DFT results

pyrite-type PtAs₂; hybrid DFT (HSE06); calculated energy band gap: 0.51 eV [observed: band gap = 0.5 eV (polycrystal, thermal gap, approximate, sintered sample, resistivity vs temperature)]
monoclinic ZrCl₄ (P2/c, No. 13), at a pressure of 1.5 GPa; PBE+D3(BJ); calculated energy band gap: 3.36 eV
trigonal HfTiNbN₃ (P3m1, No. 156); DFT (r2SCAN); calculated energy band gap: 0.00 eV
cubic Fe₄C (Pm-3m, No. 221), spin-polarized, FM; DFT (LDA); calculated energy band gap: 0.00 eV